Simulation summary

NdBrF2 [R-3m, No. 166] by r²SCAN+rVV10 (remark: 4f moments left out) → magnetic moment per atom 0.00 μ_B/atom
SrAu2 [Imma] by r2SCAN meta-GGA → shear elastic modulus 21 GPa, Young's modulus 56 GPa
lithium tantalum oxide (Li7TaO6) [R3, No. 146] by r2SCAN meta-GGA → density 4.22 g cm⁻³, energy relative to competing phases 35 meV atom⁻¹, cohesive energy per atom 4.95 eV atom⁻¹
thallium zinc telluride (Tl2ZnTe2) [Ibam, No. 72] by G₀W₀@r²SCAN (with r²SCAN's spin-orbit coupling added) → calculated min. direct gap (G0W0, incl. SOC) 1.52 eV, calculated difference between the direct and fundamental band gaps (G0W0+SOC) 0.46 eV